water-induced splitting of the Si–N linkage of SiF₃-NHSiH₃ (a molecular model of silicon nitride) in aqueous media, extra explicit H2O: 4, medium: pure water, mechanism: associative; ωB97M-V/SMD//B3LYP-D4 (remark: this method missed its lab check; rough, as its top isn't a saddle; ωB97M-V's Si-N barriers are far below those from measured etch rates); Gibbs energy barrier at 25 °C (largest rise from the reactants or any minimum reached first): 23.1 kJ/mol; log10 of the Eyring rate per bond in s⁻¹ (25 °C, in pure water): 8.8
surface reaction CH₂C(CH₂)NC_ads → CH₂CCH₂_ads + CN_ads at the Ni/Si-terminated (111) surface of NiSi; harmonic transition-state theory on RPBE//rev-vdW-DF2; log10 of the backward rate constant in s⁻¹ (300 °C, per site at unit coverages): 4.4
the third transition state in the aqueous cleavage of the Si-Si bond of SiHF2-SiH3 (a cluster model of silicon) by NH2O⁻, 3 further explicit waters, etchant at 1 mol/L, associative path; at this point: H transfer; B3LYP-D4/C-PCM; Si-Si distance (bond to the leaving group): 2.418 Å; magnitude of the imaginary frequency: 880 cm-1
silicon-I, substitutional Cd (Cd_Si), net magnetization 3 μB (q = +1), 2 μB (q = 0); DD-r2SCAN (remark: the spin is unsure; such values missed their lab check); relaxation energy (charge +1, from the geometry of charge 0): 0.12 eV; Huang Rhys factor (charge +1, from the geometry of charge 0): 5.2; effective phonon energy (charge +1, along the +1/0 configuration coordinate): 22 meV; relaxation energy (charge 0, from the geometry of charge +1): 0.13 eV; Huang Rhys factor (charge 0, from the geometry of charge +1): 5.3; effective phonon energy (charge 0, along the +1/0 configuration coordinate): 23 meV